Simulation summary

cubic La$_{2}$O$_{3}$, point defect Al$_{La}$, Wyckoff 24d, CN = 6 (O), d$_{avg}$ = 2.45 Å; DD-RSH-CAM; distance from the Al atom to its nearest neighbour, O (charge -2) 1.82 Å; displacement of the Al atom from the lattice site (charge -2) 1.35 Å
orthorhombic SrBi$_{2}$Ta$_{2}$O$_{9}$ (#36), point defect Al$_{Ta}$; r²SCAN; distance from the Al atom to its nearest neighbour, O (charge 0) 1.82 Å; displacement of the Al atom from the lattice site (charge 0) 0.32 Å; distance from the Al atom to its nearest neighbour, O (charge -2) 1.89 Å; displacement of the Al atom from the lattice site (charge -2) 0.07 Å